According to optB88-vdW, a neutral S vacancy (next to 3 Ta) in TaWS4 in P-6m2 (24-atom cell, from the pure elements) has an E_f of 3.40 eV.
At the DFT-PBEsol level, a neutral vacancy on the Cu sublattice (V_Cu) (site 1 of 3) in ordered CuIn0.5Al0.5O2 in #12 (32-atom cell, from the pure elements) shows an E_f of 1.13 eV.
According to SevenNet-0 (machine-learned potential), a neutral vacancy on the Nb sublattice (V_Nb) (site 2 of 4) in Nb8RuAl3C4 in #44 (32-atom cell, from the pure elements) has an E_f of 3.37 eV.
At the rSCAN level, a neutral Li vacancy in antifluorite Li2S in Fm-3m (48-atom cell, S-rich) (remark: doubtful: it includes the strain energy of another functional's geometry) shows an E_f of 1.41 eV.